First-principles data

Q: What does DD-PBE0 on HSE06 geometries give for the Fe_i defect in α-gallium nitride (charge +1, spin 3/2, about C3v symmetry, nucleus: Ga with 4 N at 1.94 to 1.95 Å, 4.04 Å from the atom with the most spin, mean of 3 alike)?
A: The ⁶⁹Ga quadrupolar coupling constant C_Q is 5.98 MHz and the Voronoi atomic spin population ρ is 0.010 electrons.